Simulation summary

Calculations on KUSiO5 in C2/c, no. 15 with r2SCAN+U shifted to the HSE06 gap yield a refractive index at 589 nm (at 14° from a) of 1.80, a refractive index at 589 nm (along b) of 1.84 and a refractive index at 589 nm (at 11° from c) of 1.90.

Calculations on C3H10N2O5 in Pna2_1, no. 33 with r2SCAN+rVV10 shifted to the HSE06 gap yield a refractive index at 589 nm (along a) of 1.58, a refractive index at 589 nm (along b) of 1.52 and a refractive index at 589 nm (along c) of 1.67.

With r2SCAN+rVV10 shifted to the HSE06 gap, we obtain for RbBiCuBr6 in P1 a refractive index at 589 nm (at 48° from c) of 1.81, a refractive index at 589 nm (at 28° from a) of 2.14 and a refractive index at 589 nm (at 42° from c) of 2.22.

With r2SCAN shifted to the HSE06 gap, we obtain for CoCN2 in P63/mmc a refractive index at 589 nm (across c) of 2.07 and a refractive index at 589 nm (along c) of 3.09.

Calculations on MgSiP2 in Pna21 with r2SCAN shifted to the HSE06 gap yield a refractive index at 589 nm (along a) of 3.02, a refractive index at 589 nm (along b) of 2.97 and a refractive index at 589 nm (along c) of 3.02.

With r2SCAN shifted to the HSE06 gap, we obtain for Tl3ReClF6 in P4/mbm, no. 127 a refractive index at 589 nm (across c) of 1.85 and a refractive index at 589 nm (along c) of 1.87.

Calculations on Na2NiRhF8 in Cmmm, no. 65 with r2SCAN+U shifted to the HSE06 gap yield a refractive index at 589 nm (along a) of 1.62, a refractive index at 589 nm (along b) of 1.56 and a refractive index at 589 nm (along c) of 1.62.

With r2SCAN shifted to the HSE06 gap, we obtain for LaRhTiO6 in C2, no. 5 a refractive index at 589 nm (at 56° from a) of 2.06, a refractive index at 589 nm (along b) of 2.33 and a refractive index at 589 nm (at 31° from c) of 2.39.

With r2SCAN+U shifted to the HSE06 gap, we obtain for Ca2Fe2O5 in Pnma a refractive index at 589 nm (along a) of 2.09, a refractive index at 589 nm (along b) of 2.13 and a refractive index at 589 nm (along c) of 2.10.

With r2SCAN+rVV10 shifted to the HSE06 gap, we obtain for TlCdBr2Cl in P4/mmm a refractive index at 589 nm (across c) of 2.12 and a refractive index at 589 nm (along c) of 2.10.

With r2SCAN+rVV10 shifted to the HSE06 gap, we obtain for Sr2HfS4 in P21/m a refractive index at 589 nm (along b) of 2.28, a refractive index at 589 nm (at 6° from c) of 2.29 and a refractive index at 589 nm (nearly perpendicular to the bc plane) of 2.34.

Calculations on Mg3BN3 (magnesium boron nitride) in P4/mmm, no. 123 with r2SCAN shifted to the HSE06 gap yield a refractive index at 589 nm (across c) of 2.08 and a refractive index at 589 nm (along c) of 2.40.

With r2SCAN+rVV10 shifted to the HSE06 gap, we obtain for Tl2NpBr2Cl4 in C2/m, no. 12 a refractive index at 589 nm (along b) of 1.98, a refractive index at 589 nm (at 59° from c) of 2.00 and a refractive index at 589 nm (at 23° from a) of 2.00.

Calculations on Li16Nb2ON8 in R-3 with r2SCAN shifted to the HSE06 gap yield a refractive index at 589 nm (across c) of 2.23 and a refractive index at 589 nm (along c) of 2.21.

Calculations on GdPdSbO6 in P312 with r2SCAN shifted to the HSE06 gap yield a refractive index at 589 nm (across c) of 2.34 and a refractive index at 589 nm (along c) of 2.17.

Calculations on C7H7NO3 in P-1 with r2SCAN+rVV10 shifted to the HSE06 gap yield a refractive index at 589 nm (at 26° from b) of 1.54, a refractive index at 589 nm (at 44° from a) of 1.99 and a refractive index at 589 nm (at 38° from c) of 2.28.